DFT results

| Formula | Symmetry | Theory | Result |
|---|---|---|---|
| IrSbSe4 | C2/m | r2SCAN+rVV10 shifted to the HSE06 gap | calculated absorption threshold measured from the band-gap energy 0.17 eV; direct optical absorption onset E_onset at 10 μm⁻¹ 1.67 eV; linear absorption coefficient (direct transitions, 589 nm) 29 per μm; ideal solar cell efficiency for a 0.5 μm thick absorber with direct absorption only 26.3 % |
| Na7Co2O6 | Cc | r2SCAN+U shifted to the HSE06 gap | calculated absorption threshold measured from the band-gap energy 0.37 eV; direct optical absorption onset E_onset at 10 μm⁻¹ 4.45 eV; linear absorption coefficient (direct transitions, 589 nm) 0.00 per μm; ideal solar cell efficiency for a 0.5 μm thick absorber with direct absorption only 7.9 % |
| monoclinic potassium uranium oxide (K5UO6) | C2/m | r2SCAN shifted to the HSE06 gap | calculated absorption threshold measured from the band-gap energy 0.07 eV; direct optical absorption onset E_onset at 10 μm⁻¹ 1.33 eV; linear absorption coefficient (direct transitions, 589 nm) 0.00 per μm; ideal solar cell efficiency for a 0.5 μm thick absorber with direct absorption only 17.2 % |
| FeAs2O | Pmc21 | r2SCAN+rVV10 shifted to the HSE06 gap | calculated absorption threshold measured from the band-gap energy 0.24 eV; direct optical absorption onset E_onset at 10 μm⁻¹ 2.01 eV; linear absorption coefficient (direct transitions, 589 nm) 17 per μm; ideal solar cell efficiency for a 0.5 μm thick absorber with direct absorption only 24.1 % |
| monoclinic lanthanum cerium bromide (LaCeBr5) | P2_1/m | r2SCAN+U shifted to the HSE06 gap | calculated absorption threshold measured from the band-gap energy 0.49 eV; direct optical absorption onset E_onset at 10 μm⁻¹ 1.54 eV; linear absorption coefficient (direct transitions, 589 nm) 11 per μm; ideal solar cell efficiency for a 0.5 μm thick absorber with direct absorption only 18.0 % |
| rhombohedral potassium barium rhodium oxide (KBa3RhO6) | R-3c | r2SCAN shifted to the HSE06 gap | calculated absorption threshold measured from the band-gap energy 0.01 eV; direct optical absorption onset E_onset at 10 μm⁻¹ 1.38 eV; linear absorption coefficient (direct transitions, 589 nm) 0.00 per μm; ideal solar cell efficiency for a 0.5 μm thick absorber with direct absorption only 24.6 % |
| monoclinic neptunium bromide (NpBr4) | C2/m | r2SCAN+rVV10 shifted to the HSE06 gap | calculated absorption threshold measured from the band-gap energy 0.19 eV; direct optical absorption onset E_onset at 10 μm⁻¹ 2.81 eV; linear absorption coefficient (direct transitions, 589 nm) 0.00 per μm; ideal solar cell efficiency for a 0.5 μm thick absorber with direct absorption only 15.8 % |
| rhombohedral PtP2S6 | R3 | r2SCAN+rVV10 shifted to the HSE06 gap | calculated absorption threshold measured from the band-gap energy 0.12 eV; direct optical absorption onset E_onset at 10 μm⁻¹ 2.26 eV; linear absorption coefficient (direct transitions, 589 nm) 0.00 per μm; ideal solar cell efficiency for a 0.5 μm thick absorber with direct absorption only 17.0 % |
| triclinic bismuth zirconium oxide (BiZrO4) | P-1 | r2SCAN shifted to the HSE06 gap | calculated absorption threshold measured from the band-gap energy 0.33 eV; direct optical absorption onset E_onset at 10 μm⁻¹ 2.91 eV; linear absorption coefficient (direct transitions, 589 nm) 0.00 per μm; ideal solar cell efficiency for a 0.5 μm thick absorber with direct absorption only 11.6 % |
| MnPt3O6 | Cmmm | r2SCAN+U shifted to the HSE06 gap | calculated absorption threshold measured from the band-gap energy 0.19 eV; direct optical absorption onset E_onset at 10 μm⁻¹ 1.70 eV; ideal solar cell efficiency for a 0.5 μm thick absorber with direct absorption only 28.0 % |
| rhombohedral Cd4Te3Se | R3m | r2SCAN+rVV10 shifted to the HSE06 gap | calculated absorption threshold measured from the band-gap energy 0.09 eV; direct optical absorption onset E_onset at 10 μm⁻¹ 2.74 eV; linear absorption coefficient (direct transitions, 589 nm) 4.1 per μm; ideal solar cell efficiency for a 0.5 μm thick absorber with direct absorption only 29.7 % |
| monoclinic tin niobium oxide (SnNb2O6) | C2/c | r2SCAN shifted to the HSE06 gap | calculated absorption threshold measured from the band-gap energy 0.13 eV; direct optical absorption onset E_onset at 10 μm⁻¹ 2.86 eV; linear absorption coefficient (direct transitions, 589 nm) 0.00 per μm; ideal solar cell efficiency for a 0.5 μm thick absorber with direct absorption only 9.3 % |